Simulation summary

DFT (r2SCAN) predicts that Sr on the Ca site in Ca₂RhIn₃ in R3̄m, No. 166 (1/8 substitution) has a D(E) averaged from about 0.4 eV below to about 0.4 eV above E_F of 0.493 states/eV per atom.
hybrid DFT (HSE06) gives Cs4Ca2Cl4I3Br in Amm2 a density of 3.491 g/cm3, a ⟨d_NN⟩ of 3.135 Å, a lattice parameter a of 7.770 Å, a lattice constant b of 7.771 Å, a lattice constant c of 19.13 Å and a mean nearest-neighbour (NN) separation for iodine of 3.157 Å.
DFT (PBEsol) predicts that Mn2Ru4SbAs in P4/mmm has a calculated electronic band gap of 0.0 eV.
hybrid DFT (HSE06) gives SnPb5S3Se3 in Cm a threshold energy for strong absorption (10 per micrometer) of 1.738 eV, a 589 nm reflectivity of 45.07 %, a refractive index n (λ = 589 nm) of 4.865, a k (589 nm) of 1.014, a refractive index n (λ = 193 nm) of 0.846 and a k (193 nm) of 1.700.
hybrid DFT (HSE06) gives the Sc₆Si₂C (111) surface in Fm3̄m, No. 225 (slab thickness = 20.0 Å) a work function Φ of 3.7 eV.
DFT (r2SCAN) predicts that the Au₂Zn₃ (100) surface in Fdd2, No. 43 (slab thickness = 9.2 Å) has a surface energy per unit area of 0.8 J m⁻².
DFT (PBEsol) gives the Ti₂InN (112̄0) surface in R3̄m, No. 166 (slab thickness = 9.2 Å) a D(E) averaged from about 0.2 eV below to about 0.2 eV above E_F of 0.576 states/eV per atom.
DFT (r2SCAN) gives LaZnGe in Cmcm, No. 63 a mean atomic volume of 23 Å3/atom.
hybrid DFT (HSE06) predicts that Ag7In3 in P-1 has a D(E) averaged from about 0.4 eV below to about 0.4 eV above E_F of 0.248 states/eV per atom.
DFT-LDA gives a neutral O self-interstitial in AgInGeO₄ in I4̄, No. 82 (28 atoms/cell) (remark: doubtful: the moment doesn't fit the electron count, so bands are partly filled on this k-mesh) a net spin magnetisation per cell of 0.597 Bohr magnetons and a largest on-site spin moment of 0.135 Bohr magnetons.
PET-OMat-S (machine-learned potential) predicts that Ru₆Pt₄CuNiAl₄ in I4/mmm, No. 139 has a mean atomic volume of 14 Å3/atom.
DFT (PBEsol) predicts that neutral antisite La on the Rh sublattice in LaRh₂Cu₄ in I4/mmm, No. 139 (28 atoms/cell) has a D(E) averaged from about 0.4 eV below to about 0.4 eV above E_F of 0.662 states/eV per atom.